DFT results

r2SCAN with half a core hole gives an O atom (neighbours Ga at 1.90 Å (which has 5 O), Ga at 1.91 Å (4 O), In at 2.25 Å (6 O), In at 2.43 Å (6 O); 3.97 Å from the defect) at an O vacancy (charge +2; the missing O was bonded to 1 In and 2 Ga; nearest metals Ga at 2.1 Å, In at 2.4 Å, Ga at 2.6 Å, In at 3.3 Å and In at 3.3 Å) in amorphous In-Ga-O with In:Ga = 2:1 (broadening = 1 eV, energy calibrated to expt. ZnO peak) (remark: such values missed their lab check; a learned potential made the glass) an O K-edge onset energy (σ = 0.25 Mb) of 532.23 eV, a centre of gravity of the oxygen K-edge X-ray absorption spectrum over 528–548 eV of 539.10 eV, a X-ray absorption peak energy E_p (O K edge, 1st of 2 peaks) of 534.4 eV and an absorption peak position E_peak at the O K edge (peak 2 of 2) of 538.2 eV.